Calculated properties

ZnHf₄C₂As (space group P6̄m2, #187) by r2SCAN => σ_abs/V for a small spherical nanoparticle in water at λ = 400–700 nm 16 μm²/μm³, σ_abs/V for a small spherical nanoparticle in water at λ = 700–1350 nm 8.8 μm²/μm³
PuNiAs (space group P63/mmc) by r2SCAN => σ_abs/V for a small spherical nanoparticle in water at λ = 400–700 nm 15 μm²/μm³, σ_abs/V for a small spherical nanoparticle in water at λ = 700–1350 nm 4.4 μm²/μm³
InRhHo (space group P6̄2m, #189) by r2SCAN => σ_abs/V for a small spherical nanoparticle in water at λ = 400–700 nm 17 μm²/μm³, σ_abs/V for a small spherical nanoparticle in water at λ = 700–1350 nm 6.2 μm²/μm³
CeBi2O4Te (space group P4/mmm) by r2SCAN+U => σ_abs/V for a small spherical nanoparticle in water at λ = 400–700 nm 5.9 μm²/μm³, σ_abs/V for a small spherical nanoparticle in water at λ = 700–1350 nm 2.4 μm²/μm³
Mn₂Tm (space group P6₃/mmc, #194) by r2SCAN => σ_abs/V for a small spherical nanoparticle in water at λ = 400–700 nm 19 μm²/μm³, σ_abs/V for a small spherical nanoparticle in water at λ = 700–1350 nm 5.3 μm²/μm³
Ga₁₁Y₃ (space group Immm, #71) by r2SCAN => σ_abs/V for a small spherical nanoparticle in water at λ = 400–700 nm 10 μm²/μm³, σ_abs/V for a small spherical nanoparticle in water at λ = 700–1350 nm 2.9 μm²/μm³
AlZn₂Ca (space group Cmcm, #63) by r2SCAN => σ_abs/V for a small spherical nanoparticle in water at λ = 400–700 nm 13 μm²/μm³, σ_abs/V for a small spherical nanoparticle in water at λ = 700–1350 nm 4.1 μm²/μm³
SnAlPd₂ (space group P4/mmm, #123) by r2SCAN => σ_abs/V for a small spherical nanoparticle in water at λ = 400–700 nm 21 μm²/μm³, σ_abs/V for a small spherical nanoparticle in water at λ = 700–1350 nm 3.9 μm²/μm³
La₃Te₅ (space group P6₃/mcm, #193) by r2SCAN+rVV10 => σ_abs/V for a small spherical nanoparticle in water at λ = 400–700 nm 6.8 μm²/μm³, σ_abs/V for a small spherical nanoparticle in water at λ = 700–1350 nm 5.3 μm²/μm³
AuNi₂Sc₆ (space group Immm, #71) by r2SCAN => σ_abs/V for a small spherical nanoparticle in water at λ = 400–700 nm 19 μm²/μm³, σ_abs/V for a small spherical nanoparticle in water at λ = 700–1350 nm 5.2 μm²/μm³
Al₃PdLa (space group I4̄m2, #119) by r2SCAN => σ_abs/V for a small spherical nanoparticle in water at λ = 400–700 nm 17 μm²/μm³, σ_abs/V for a small spherical nanoparticle in water at λ = 700–1350 nm 7.5 μm²/μm³
AlNiLa₂ (space group R3m, #160) by r2SCAN => σ_abs/V for a small spherical nanoparticle in water at λ = 400–700 nm 15 μm²/μm³, σ_abs/V for a small spherical nanoparticle in water at λ = 700–1350 nm 5.1 μm²/μm³